(101̄0) surface of GaN, capped with one OH per top-layer Ga and one H per top-layer N, after uptake of 1.0 HF per nm², 0.99 nm² surface cell by r2SCAN+rVV10 (remark: a rebuilt layer, which a real surface needn't reach) → highest occupied level of the slab's upper half (relative to vacuum) -6.41 eV, lowest unoccupied level of the slab's upper half (relative to vacuum) -3.71 eV
Si₃N₄(101̄0) (β phase, clean surface + 1.5 adsorbed HBr per nm²), 1.32 nm² surface cell by HSE06//r2SCAN+rVV10 (remark: a rebuilt layer, which a real surface needn't reach) → highest occupied level of the slab's upper half (relative to vacuum) -5.92 eV, lowest unoccupied level of the slab's upper half (relative to vacuum) -2.69 eV